Simulation summary

a mean-field microkinetic model on rev-vdW-DF2 (worse than guessing on published processes) gives molybdenum thermal ALD on the Mo(110) surface by alternating MoO2F2 and H2 pulses (doses: 10 Pa for 2 s then 100 Pa for 10 s, with 5 s purges) (remark: this model missed its lab check; saturation is unsure, as dense layers rebuild the surface; no growth of Mo, with solid MoO2 favoured; that may be false, as this functional puts deposition too far uphill) a net Mo growth per cycle (300 °C) of 0.00 atoms/nm².
a mean-field microkinetic model on optB88-vdW//rev-vdW-DF2 (worse than guessing on published processes) gives thermal ALD of MoSi2 on Si-terminated tetragonal MoSi2(112) from Mo(N(CH3)2)4, then SiCl4, then H2 (doses: 10 Pa for 2 s then 100 Pa for 10 s then 100 Pa for 10 s, with 5 s purges) (remark: this model missed its lab check; growth from the precursor alone may be false; the model has no sink for the precursor's carbon, so any that stays limits growth; unlimited, CVD-like growth from an endless supply of gas, off the film's composition, with solid Mo2C favoured) a net Mo growth per cycle (200 °C) of 1.4 atoms/nm², a net Si growth per cycle (200 °C) of 0.00 atoms/nm², a net Mo growth per cycle (300 °C) of 73 atoms/nm², a net Si growth per cycle (300 °C) of 0.0092 atoms/nm², a net Mo growth per cycle (400 °C) of 1800 atoms/nm² and a net Si growth per cycle (400 °C) of 0.14 atoms/nm².
a mean-field microkinetic model on rev-vdW-DF2 (worse than guessing on published processes) gives thermal-mode ALD of Mo3Si, step 1 MoOCl4, step 2 Si2H6, on the Si-terminated Mo3Si(110) growth surface (doses: 10 Pa for 2 s then 100 Pa for 10 s, with 5 s purges) (remark: this model missed its lab check; some by-products' volatility is assumed; saturation is unsure, as dense layers rebuild the surface; no growth of Mo3Si, with solid SiO2 favoured; that may be false, as this functional puts deposition too far uphill; the amount may depend on the film's assumed reach) a net Mo growth per cycle (100 °C) of 0.00 atoms/nm², a net Si growth per cycle (100 °C) of 0.00 atoms/nm², a net Mo growth per cycle (200 °C) of 0.0075 atoms/nm² and a net Si growth per cycle (200 °C) of 0.015 atoms/nm².